Computed values

crystal; case; functional; remark; result
gaseous GeI2; name: diiodogermylene; ωB97X-D3(BJ); -; "harmonic wavenumber of normal mode 1 of 3 in order of increasing frequency 80 1/cm; harmonic wavenumber of normal mode 2 of 3 in order of increasing frequency 256 1/cm; harmonic wavenumber of normal mode 3 of 3 in order of increasing frequency 258 1/cm"
hydroxyl-covered monoclinic ZrO2(-111) with a bridging OH density of 4.5 × 10¹⁴ cm⁻²; "C atom (bonded to 3 H and Si; one of 3 alike) of intact adsorbed SiMe3Cl, θ = 0.75 nm⁻²"; r2SCAN ΔSCF on r2SCAN+rVV10 geometries; "its lab check passed, but had no case like this; at best metastable, as a reacted form is lower"; carbon 1s ionisation energy referred to the adsorbate-free surface's vacuum level after calibration against a single measured line 289.85 eV
MoH2Cp adsorbed on Mo/Si-terminated tetragonal MoSi2(110); -; rev-vdW-DF2; -; "adsorbate net charge from Bader charge analysis -0.45 e; work function change upon adsorption at one adsorbate per 1.25 nm² -0.47 eV; upper end of the adsorbate's harmonic vibrational spectrum 3148 1/cm"
dissociation of VOBr into VBr and O in the gas phase; -; PBE0-D3(BJ)//ωB97X-D3(BJ); not checked against measurements; bond dissociation energy (BDE) at 0 K 6.20 eV
gaseous Cu(hfac)(vtms)⁺; doublet, cation of: (hexafluoroacetylacetonato)(vinyltrimethylsilane)copper; ωB97X-D3(BJ); -; largest O-Cu-vtms angle 163 degrees
gas-phase dissociative electron attachment e⁻ + Si(SiMe3)F3 → Si(SiMe3)F2 + F⁻; -; B2GP-PLYP-D3(BJ)//ωB97X-D3(BJ); not checked against measurements; thermodynamic energy threshold E_thr at 0 K 3.43 eV
aqueous-phase oxidation of Ge(SiH3)3-SiH3 (a cluster representing SiGe) at the Ge-Si bond by the HO2⁻ ion; with 3 extra water molecules treated explicitly, 1 mol L⁻¹ etchant, oxidation via a multistep mechanism; ωB97M-V/C-PCM//B3LYP-D4; "this method missed its lab check; no saddle was found, so a constrained structure stands in for it"; Gibbs energy at 25 °C of the second transition state, where the germanium–silicon bond breaks, referenced to infinitely separated reactants -9.1 kJ mol⁻¹
RhCl(CO)2* → RhCl(CO)* + CO* on Rh(211); -; harmonic transition-state theory on RPBE//rev-vdW-DF2; it probably has a faster way to split; "decadic logarithm of the forward rate coefficient in s⁻¹ at 200 °C 12.5; decadic logarithm of the forward rate coefficient in s⁻¹ at 300 °C 12.5; decadic logarithm of the forward rate coefficient in s⁻¹ at 400 °C 12.5; log10 of the reverse rate constant in s⁻¹ at 300 °C, per site at unit coverages 7.6; base-10 logarithm of the reactive sticking coefficient at 300 °C 0.0"